α-cristobalite SiO2(101) with 4.9 single silanols per nm², band of the symmetric C-H stretch of CH3 bonded to C (2 modes per cell) at the reacting site after the step O-H* + Ru(EtCp)(dmpd) → O-Ru(dmpd)* + EtCpH (dmpd = 2,4-dimethylpentadienyl), 1.6 nm² cell
functional: DFT (PBEsol)
remark: not checked against measurements; the product may have lower forms
surface-normal component of the infrared intensity per cell: 7.7 km/mol